We ran LDA on the point defect Na_Li in layered alpha-AlLiO₂ (1 in 16) and found that its a-axis lattice constant is 2.785 Å, its cell parameter along the c axis is 14.11 Å, its average nearest-neighbor distance at the 6-coordinate dopant site is 2.144 Å and its relative change in mean atomic volume is 1.480 %.

We ran LDA on the point defect Al_Sn in SnHfSr₂O₆ (No. 87) (1 in 4) and found that its substitutional energy is -1.85 eV.